Simulation summary

| compound | symmetry | method | ΔEf [eV/atom] | expt. |
|---|---|---|---|---|
| Ca2MnO3 | Immm, #71 | HSE06 | -2.61 | - |
| NbSi | Pnma, #62 | MACE-MPA-0 (machine-learned potential) | -0.57 | - |
| Sc2O3 | C2/m | PBEsol | -3.57 | Sc2O3 (Ia-3): formation enthalpy = -1918.8 kJ/mol, or -3.9774 eV/atom (298 K) |
| WV2B6 | P6/mmm, #191 | PBEsol | -0.59 | - |
| In4PSb3 | P-4m2 | r2SCAN | -0.24 | - |
| LiCdInSe3 | Cm, #8 | r2SCAN | -0.95 | - |
| InAl3GaPAs4 | Cm | r2SCAN | -0.55 | - |
| LaYAgMg | P4mm | r2SCAN | -0.20 | - |